Calculated properties

According to LDA, B1 MgO in which 1 Mg atoms are replaced by Al and 1 O atoms by N, in 16 formula units (minimum-energy configuration among those sampled, fully optimized, I4mm symmetry, a ≤ b ≤ c in pseudocubic notation) (remark: not checked against measurements; includes local shifts around the defects) has a mean polar displacement of Mg along a of 0.008 Å, a mean polar displacement of Mg along b of 0.000 Å, a mean polar displacement of Mg along c of 0.000 Å and an ionic polarization from formal charges of 0.6 μC/cm².